First-principles data

cubic perovskite thallium manganese trifluoride, uniaxial [001] strain of +2% / AM05 / magnetic moment per atom: 0.00 μB per atom
CoNi12Au3 in P4/mmm, no. 123 / vdW-DF2 / magnetic moment per atom: 0.52 μB per atom
α-TeVO4 in P21/c, +0.5% biaxial strain in the (100) plane / PBEsol / magnetic moment per atom: 0.17 μB per atom
Ba3NbFe2S9 in P-3m1, no. 164 / r2SCAN / magnetic moment per atom: 0.58 μB per atom
Ru2Co3Ni in Pm, no. 6 / PBEsol / magnetic moment per atom: 0.72 μB per atom
CrP in I41md, on the lattice of VP / revTPSS / magnetic moment per atom: 0.34 μB per atom
ZrCoCu4 in F-43m / MS1 / magnetic moment per atom: 0.23 μB per atom
MgHgMn2Te4 in R3m, no. 160 / PBEsol (remark: not the ground state) / magnetic moment per atom: 1.25 μB per atom
Mn7Pd9 in I4/mmm / PBEsol (remark: not the ground state) / magnetic moment per atom: 1.93 μB per atom
MnAl6Sn2 in P-62m / HSE06 / magnetic moment per atom: 0.19 μB per atom
WMn2B4 in Immm, no. 71, +1.5% (010) biaxial strain / PBEsol / magnetic moment per atom: 0.49 μB per atom
SrCuMnGe2 in I-4m2, no. 119, +3% [001] uniaxial strain, lateral dimensions fixed / HSE06 / magnetic moment per atom: 0.85 μB per atom
Ba3MgFe2O9 in P-3m1, no. 164 / r2SCAN / magnetic moment per atom: 0.00 μB per atom
VMo3S7Se in P3m1, no. 156 / r2SCAN / magnetic moment per atom: 0.08 μB per atom
C12H12Br2Cl2CuN2 in P-1, no. 2, +1.5% (001) biaxial strain / HSE06+D3 / magnetic moment per atom: 0.03 μB per atom
PuRu2 in Fd-3m / PBEsol+SOC / magnetic moment per atom: 1.19 μB per atom
Fe3Co4Mn3 in P3m1 / HSEsol / magnetic moment per atom: 2.82 μB per atom
Cr2TaNbC4 in R-3m, R-3m order with 20% unlike pairs / PBEsol / magnetic moment per atom: 0.32 μB per atom
SrLaFe2O5 in P4/mmm, no. 123 / PBEsol+SOC / magnetic moment per atom: 0.83 μB per atom
PdPtMnTe6 in P312, no. 149 / HSE06 / magnetic moment per atom: 0.37 μB per atom
Co2Ni7 in P-31m / LDA (VWN) / magnetic moment per atom: 0.84 μB per atom
Sc4CoPt3 in Pmm2, no. 25 / PBEsol / magnetic moment per atom: 0.02 μB per atom
Ni2Pt in P-3m1, no. 164 / rMS-RPBEl / magnetic moment per atom: 0.59 μB per atom
Co4RhNiAl6 in Imm2, no. 44, +1% [001] uniaxial strain, lateral dimensions fixed / r2SCAN / magnetic moment per atom: 0.19 μB per atom
NbCo3Ge2 in P4/mmm, no. 123 / r2SCAN / magnetic moment per atom: 0.36 μB per atom
Ta2Co12AlGa in I4/mmm, no. 139 / PBEsol / magnetic moment per atom: 0.68 μB per atom
Co5Ni6Al in Immm / HSE03 / magnetic moment per atom: 1.12 μB per atom
CoPt3Ni3 in Imm2, no. 44 / HISS / magnetic moment per atom: 0.85 μB per atom
CdI2-type vanadium(IV) telluride, +3% (0001) biaxial strain / MS0 / magnetic moment per atom: 0.46 μB per atom
FrCrS2 in R-3m, spins up-up-down-down / r2SCAN / magnetic moment per atom: 0.00 μB per atom
Sc2MnTeO8 in Cmmm, spins alternating (001) planes / HSE06 / magnetic moment per atom: 0.00 μB per atom
NiCo2Pd in P3m1 / r2SCAN / magnetic moment per atom: 1.17 μB per atom